Simulation summary

r²SCAN run on Mg3Cd5B4 [P-6m2] finished: formation energy = -0.09 eV/atom
r²SCAN run on Cs2AlH3 [Cmcm] finished: volume = 26.6 Å³/atom
G0W0@HSE06 run on Sr4N2IBr [R-3m] finished: least direct gap by G0W0 from HSE06 = 3.55 eV, excess of the least direct gap over the band gap by G0W0 from HSE06 = 0.12 eV
r²SCAN run on MgReO3 [R3c] finished: density = 8.03 g/cm³, energy above competing phases = 121 meV/atom, cohesive energy = 5.61 eV/atom